[PBEsol on HSE06 geometries] monoclinic HfO2 (space group #14), point defect Hf(i), charge +3, spin 1/2, about C1 symmetry, nucleus: Hf with 7 O at 2.06 to 2.19 Å, 3.28 Å from the atom with the most spin: spin-up minus spin-down electron count in the atom's Voronoi cell = 0.008 electrons